DFT (PBE) gives the (10-10) face of rhombohedral TaHfC2 in R-3m (5.5 Å film) (remark: doubtful: it includes the strain energy of another functional's geometry) a specific surface energy of 3.79 J m⁻².
r2SCAN meta-GGA gives the (001) face of rock-salt BaS (19.3 Å film) a specific surface energy of 0.37 J m⁻².